DFT results

1. rhombohedral LaNiO₃, Y_La defect, 1 in 8: r²SCAN lattice parameter a 5.454 Å, c lattice constant 13.00 Å, mean distance between the dopant and its 9 nearest neighbours 2.529 Å, ΔV/V (per-atom volumes) -0.889 %